We ran dielectric-dependent range-separated hybrid r2SCAN on substitutional Ru on the Se site in freestanding 2H-MoSe2 monolayer and found that its most stable charge state for EF at midgap is 0.00 e, its highest stable charge state is 1 e and its minimum stable charge state is -1 e.
We ran dielectric-dependent range-separated hybrid r2SCAN on Ru_W–H_ad defect pair in a free-standing trigonal-prismatic (2H) WS2 monolayer and found that its most stable charge state for EF at midgap is 0.00 e, its highest stable charge state is 1 e and its minimum stable charge state is -1 e.
When an adatom of F on free-standing monolayer WSe2 (2H) under 2% biaxial compression is calculated with dielectric-dependent range-separated hybrid r2SCAN, the most stable charge state for EF at midgap is -1 e, the highest stable charge state is 1 e and the minimum stable charge state is -1 e.
We ran r2SCAN+rVV10 on substitutional Mg on the S site in freestanding 2H-MoS2 monolayer and found that its most stable charge state for EF at midgap is 0.00 e.